First-principles data

PBE predicts that Cl incorporated on the N sublattice in Hf4C3N (#123) (doped at 1 in 4, biaxially strained by +1.6% in the (001) plane) has a lattice parameter along the a axis of 4.693 Å, a lattice constant c of 4.651 Å, a ⟨d⟩ from the doped site to its 6 NNs of 2.534 Å and a relative change in volume per atom of 1.364 %. PBEsol predicts that F incorporated on the O sublattice (6-fold site) in BaSrTi2O6 (#107) (1 out of 18) has a lattice parameter along the a axis of 5.563 Å, a lattice constant c of 7.955 Å, an avg. dopant–NN distance of 2.154 Å and a relative change in volume per atom of 0.225 %. r2SCAN gives a sheet of Ga2SeS a lattice parameter along the a axis of 3.689 Å, an average nearest-neighbor distance of 2.401 Å, a distance between the outermost atomic planes of 4.652 Å and a mean nearest-neighbour (NN) distance of selenium for a coordination number of 3 of 2.440 Å. PBEsol predicts that Sc incorporated on the Ti sublattice in WTiO4 (#44) (1 out of 4) has a lattice parameter along the a axis of 3.984 Å, a lattice constant b of 6.480 Å, a lattice constant c of 7.848 Å, a ⟨d⟩ from the doped site to its 5 NNs of 2.064 Å and a relative change in volume per atom of 5.622 %.